Computed values

compound	case	theory	remark	net Bader charge of the magnesium atom in the ground state [e]	Bader charge on core-ionised Mg, counting the hole's positive charge [e]
bare MgO(100)	surface Mg atom (bonded to 4 O, and to F of the adsorbate; 0.1 Å below the adsorbate-free surface's top heavy atom) beside reacted hexafluorobutadiene (split into C4F5 (on Mg and O) and F (on Mg)), coverage 0.71 per nm²	r2SCAN on r2SCAN+rVV10 geometries	other products may be lower	1.68	2.27